Calculated properties

diffusion of the Rh vacancy in bulk RhAl | r2SCAN (remark: this method missed its lab check) | energy barrier for migration: 3.64 eV
reaction Al(N(CH3)2)(CH3)* → Al(CH3)* + N(CH3)2* on Mo(110) | r2SCAN+rVV10//rev-vdW-DF2 (remark: this method puts whole depositions too far uphill) | reaction energy for separately adsorbed reactants and products: -0.24 eV
splitting of chemisorbed CoH(PF₃) into adsorbed Co(PF₃) and a hydrogen adatom on Si-terminated CoSi₂(111) | optB88-vdW//rev-vdW-DF2 (remark: the same calculation in rev-vdW-DF2 missed its lab check) | ETS − EIS, with the adsorbed reactant as initial state: 0.14 eV
molecular O₂ trapped interstitially in an amorphous In/Ga/Zn oxide, In:Ga:Zn = 1:1:4, site next to a void, relaxing at q = 0 to triplet O₂ with no O–metal bonds | HSE06 (relaxed in HSE06) (remark: a learned potential made the glass; not checked against measurements, and a related check on crystals missed; one site in one model) | effective correlation energy U: 0.52 eV
gaseous Sn(allyl)Me3, name: (allyl)trimethyltin | binary-encounter-Bethe (BEB) theory on Hartree-Fock orbitals with an ωB97M-V threshold (remark: not checked against measurements) | total electron-impact ionization cross section at 70 eV: 20.3 Å² | total electron-impact ionization cross section at 100 eV: 19.5 Å² | total electron-impact ionization cross section at 200 eV: 15.1 Å² | total electron-impact ionization cross section at 500 eV: 8.67 Å² | total electron-impact ionization cross section at 1000 eV: 5.21 Å²
transition state in the aqueous oxidation of the Ge-Sn bond of GeH3-SnH3 (a cluster model of GeSn) by HO2⁻, 3 further explicit waters, etchant at 1 mol/L, one-step oxidation; at this point: Ge-O forms, Sn-O forms, Ge-Sn breaks, O-O breaks and H transfer | ωB97M-V/SMD//B3LYP-D4 | Wiberg bond index of the Ge–Sn bond to the leaving group: 0.69 | IAO charge on the central Ge atom: 0.29 e | IAO charge on the leaving Sn: 0.63 e | Wiberg bond index of the forming Ge–O bond: 0.34
short-circuited metal-insulator-metal stack (metal: Rh(111), insulator: wurtzite ZnO(0001)), thickness = 8 cation planes, misfit strain applied to the fcc Rh electrodes, abrupt interfaces and a single domain assumed | HSE06 band edges on the r2SCAN+rVV10 line-up (remark: this method missed its lab check; carriers spilled into the film in r2SCAN+rVV10, so barriers and fields reflect a pinned band edge, not the interface) | φBn at the interface where P points from the electrode into the film: 0.09 eV | electron barrier Φe at the interface with positive bound polarization charge: 0.79 eV | hole injection barrier at the electrode from which the polarization points away: 2.46 eV | p-type Schottky barrier with polarisation pointing towards the interface: 1.76 eV
LaRu3B2 (P6/mmm), r2SCAN structure | LAK | G/A (ballistic) across (0001): 0.758 ×10¹⁵ S/m² | G/A (ballistic) across (101̄0): 0.626 ×10¹⁵ S/m² | G/A (ballistic) across (112̄0): 0.627 ×10¹⁵ S/m² | G/A (ballistic) across (101̄1): 0.763 ×10¹⁵ S/m²